zinc and hafnium co-doped GaN, hexagonal BN-like polymorph with planarity enforced, 25% and 25% of cation sites respectively, no applied stress, one SQS realization with cell contents Ga24Zn12Hf12N48; r²SCAN+rVV10; cell volume per cation 23.85 Å3; axial ratio c/a 1.348
a-Si3N4 surface bearing 4.3 NH2 groups and 4.3 NH groups per nm², reaction N-H* + Ru(tmm)(CO)3 → N-Ru(CO)3(tmm·H)* (Ru(tmm)(CO)3 = tricarbonyl(trimethylenemethane)ruthenium) at a full inhibitor layer of pivalic acid (bound by tBuCOOH + NH2* → C5H9O2* + NH3; 3.4 per nm²), less one molecule per cell,, in-plane cell area 1.16 nm²; rev-vdW-DF2//r²SCAN+rVV10 (remark: not checked against measurements; from a constrained structure, not a true saddle; its edge-sharing tetrahedra may be unusually reactive; one patch of a glass that a learned potential made; the slab has a lower form); TS energy relative to separated reactants 1.73 eV; ΔE‡ (from the adsorbed state) 2.36 eV; transition-state destabilization by the inhibitor (positive if raised), inhibited minus uninhibited surface at their respective best sites 1.34 eV
clean (110) facet of Mo, reaction MoCl5 → MoCl4* + Cl* at a full inhibitor layer of butanoic acid (bound by nPrCOOH → C4H7O* + O* + ½ H2; 3.9 per nm²), less one molecule per cell,, cell footprint 1.54 nm², gas pressure set to 10 Pa; transition-state theory on r²SCAN+rVV10 (remark: not checked against measurements; other bonds change too; with estimated vibrations); log10 of the net rate per site in s⁻¹ at 250 °C, for this reaction in the absence of competing ones 4.1; log10 of the net rate per site in s⁻¹ at 400 °C, for this reaction in the absence of competing ones 4.1; log10 of the net rate per site in s⁻¹ at 550 °C, for this reaction in the absence of competing ones 4.0
gas-phase protolysis Rh(CH2CHCH2)3 + HN(CH3)2 → Rh(CH2CHCH2)2(N(CH3)2) + CH3CHCH2; transition-state theory with Eckart tunneling on ωB97M-V//ωB97X-D3(BJ) (remark: this method missed its lab check on rates); log10(k∞/k_coll) at 100 °C -17.9; log10(k∞/k_coll) at 200 °C -15.5; log10(k∞/k_coll) at 300 °C -13.9; log10(k∞/k_coll) at 400 °C -12.7
gaseous Co(NO), name: nitrosylcobalt; PBE0-D3(BJ)//ωB97X-D3(BJ) (remark: not checked against measurements; a ground state's spin is unsure; lacks the spin-orbit correction); AEA 1.35 eV
α-Al2O3 (R-3c), interstitial Mg, in the lowest form on its migration path; HSE06 (remark: not checked against measurements); relaxation volume for q = +2, EF at the VBM 11.2 Å3; defect relaxation volume in charge state +2 at EF = E_CBM 27.6 Å3
bare (001) surface of monoclinic HfO2, surface Hf atom (bonded to 4 O, and to O of the adsorbate; 0.8 Å below the adsorbate-free surface's top heavy atom) beside intact adsorbed acetylacetone (enol), adsorption density 0.95 nm⁻²; HSE06 ΔSCF on r²SCAN+rVV10 geometries (remark: its lab check passed, but had no case like this; the surface is metastable, as it has a lower form; at best metastable, as a reacted form is lower; a bond of the surface opens; less sure for a transition metal in a compound); ΔBE(Hf 4f7/2) vs. the substrate peak -0.23 eV
Co(0001) (bare) versus SiOCH, represented by methylated amorphous SiO2 with 2.8 Si–CH3 and 1.4 OH per nm², initial uptake of bis(ethylcyclopentadienyl)ruthenium after the inhibitor aniline (100 Pa; a layer with a one-molecule gap in each cell wherever it stays), precursor supplied at 10 Pa; transition-state theory on optB88-vdW//r²SCAN+rVV10 (no better than guessing on published processes) (remark: r2SCAN+rVV10 missed its lab check on sticking probabilities; first steps on ideal surfaces, not a film's selectivity; one patch of a glass that a learned potential made; the slab may have a lower form; this approach missed its lab check on selectivity; uptake on Co(0001) may be too high; uptake on SiOCH is rough); log10(R_Co(0001)/R_SiOCH) for uptake at 250 °C 14.7; log10(R_Co(0001)/R_SiOCH) for uptake at 350 °C 12.3
an isolated pair of neutral Ar and Sr atoms, lowest electronic state found; scalar-relativistic r²SCAN; E_HOMO at R = 0.6 Å -5.36 eV; E_HOMO at R = 0.7 Å -4.71 eV; E_HOMO at R = 0.8 Å -3.13 eV; E_HOMO at R = 0.9 Å -2.04 eV; E_HOMO at R = 1 Å -2.99 eV; E_HOMO at R = 1.1 Å -2.70 eV
TiN(111) covered by 2/3 ML O + 1/3 ML OH, both on the N sites that continue the bulk lattice, surface Ti atom (bonded to 3 O, and to O of the adsorbate; 0.7 Å above the adsorbate-free surface's top heavy atom) beside reacted N2O (split into N2 (with no bond to the surface) and O (on Ti)), adsorption density 1.08 nm⁻²; RPBE ΔSCF on r²SCAN+rVV10 geometries (remark: its lab check passed, but had no case like this; an idealized termination; its calibration, in a metal, may not carry over; other products may be lower); Fermi-referenced Ti 2p3/2 XPS binding energy calibrated to a single measured peak 455.44 eV
Ir(111)-(2×2) with 0.25 ML of O in fcc sites, F atom (bonded to Ir of the surface) of reacted CF2 (split into CF (on Ir and O) and F (on Ir)), adsorption density 0.98 nm⁻²; PBEsol ΔSCF on r²SCAN+rVV10 geometries (remark: its lab check passed, but had no case like this; other products may be lower); Fermi-referenced F 1s XPS binding energy calibrated to a single measured peak 682.11 eV
ZrRhSn (P-62m), r2SCAN structure; PBEsol; a-axis ρ₀λ figure of merit in the constant-mean-free-path approximation 219 ×10⁻¹⁶ Ω m²; ρ₀λ product along c (constant mean free path approximation) 13.1 ×10⁻¹⁶ Ω m²; resistivity-mean free path product ρλ in the constant-λ approximation (from the orientationally averaged conductivity) 35.1 ×10⁻¹⁶ Ω m²
alpha-quartz SiO2 (P3221), C on Si's site next to P on Si's site, charge 0, spin 1/2, about C1 symmetry, nucleus: Si with 4 O at 1.61 to 1.62 Å, 2.89 Å from the atom with the most spin; HSE06 (remark: this charge is never the stable one; the isotropic part lacks core polarization); smallest-magnitude principal value of the ²⁹Si hyperfine tensor -7.13 MHz; ²⁹Si hyperfine parameter A2 (principal values ordered by magnitude) -7.90 MHz; ²⁹Si HF tensor principal value Aii (largest in magnitude) -13.0 MHz
4H-SiC (P63mc), Cl on C's site next to a vacancy of C, on the hexagonal site of C and the hexagonal site of C, net spin 1 μB at charge +2 and 0 μB at charge +1, in a metastable form at charge +2; HSE06; configuration coordinate displacement ΔQ for the +2/+1 transition 1.40 amu^½ Å; largest atomic displacement between the +2 and +1 charge states 0.22 angstrom
PtAl2 (platinum dialuminide) (Fm-3m, No. 225), (211) surface plane; r²SCAN+rVV10//rev-vdW-DF2 (remark: not checked against measurements; the surface reconstructs far from this termination); surface formation energy 1.66 J m-2
Zn/Nb co-substituted wurtzite GaN with cation-site fractions of 4.17% Zn and 2.08% Nb, fully relaxed, single Ga45Zn2NbN48 SQS, single domain; r²SCAN+rVV10 (remark: not checked against measurements); elastic constant C11 352 GPa; elastic constant C12 136 GPa; elastic constant C13 101 GPa; elastic constant C33 384 GPa; elastic constant C44 92 GPa